First-principles data

WMo<sub>3</sub>O<sub>12</sub> (space group Pm), -1% uniaxial strain along [100]
functional: rVV10
lattice parameter a: 3.868 Å
lattice constant b: 3.738 Å
lattice parameter c: 14.22 Å
calculated density: 5.362 g/cc
mean distance to the closest neighbouring atom: 1.785 Å
min. O–1NN distance: 1.688 Å

AlNbO4 (space group P-4m2)
functional: DFT-PBE
volume: 10.1 Å³ per atom